DFT results

DFT-HSE06 run on TaAs₂ (#139), (101) surface plane, 9.5 Å thick film (remark: doubtful: it includes the strain energy of another functional's geometry) finished: surface formation energy = 0.7 J m⁻²
PET-OMat-S (machine-learned potential) run on Mg₆Hg₃Se₄S₂Te₃ (#8) finished: formation energy per atom = -0.8 eV per atom
DFT-r2SCAN run on Ta₂HfGe₂ (#127) finished: D_calc = 13.33 g/cm^3, average nearest-neighbor distance = 2.641 Å, a = 6.953 Å, cell parameter along the c axis = 3.533 Å, mean separation ⟨d⟩ between germanium and its 9 closest neighbors = 2.698 Å
DFT-r2SCAN run on ordered NbW₂.₅Mo₂.₅ (#12), v_W⁰ defect (next to 6 Mo and 2 W), calculated in a cell of 36 atoms finished: DOS within ~0.4 eV of E_F = 0.544 states/eV per atom
DFT-HSE06 run on ordered Ba₀.₅Sr₀.₅Au₂, film with its surfaces parallel to the (100) planes, ~7 Å thick ({11-20} of the parent hexagonal lattice), outermost Au replaced by Ni (remark: doubtful) finished: work function Φ = 2.9 eV
DFT-r2SCAN run on pyrochlore Mn₂Sc₂O₇, Ti_Sc defect, on 1 of 8 sublattice sites finished: ΔE_sub = 2.0 eV
DFT-r2SCAN run on Al₂GaAuLa, film with its surfaces parallel to the (100) planes, ~9 Å slab cut parallel to {100} of the tetragonal parent structure, with Zn occupying the outermost Al sites finished: calculated energy band gap = 0.0 eV
DFT-r2SCAN run on PdTe₅ (#10) finished: formation energy per atom = -0.1 eV per atom
HSE06+D3 run on CaS₂O₆ (#146), isolated sheet, 1L finished: average nearest-neighbor distance = 1.546 Å, height difference Δz between the highest and lowest atoms = 2.821 Å, a = 5.638 Å
HSEsol run on rhombohedral BiBaO₃, (112̄0) surface plane, 6.2 Å thick film finished: calculated energy band gap = 2.0 eV
DFT-PBEsol run on NbMnO₄ (#119), (100) surface plane, 3.9 Å thick film finished: surface formation energy = 0.5 J m⁻²
DFT-r2SCAN run on CoLaGeN (#129), Oᵢ⁰ defect, 32-atom supercell, referenced to the pure elements finished: energy of formation = -2.2 eV